Simulation summary

## zinc-blende AlAs (F-43m), interstitial Co
HSE06 results
distance from the Co atom to its nearest neighbour, Al (charge +1): 2.54 Å
distance from the Co atom to its nearest neighbour, Al (charge 0): 2.52 Å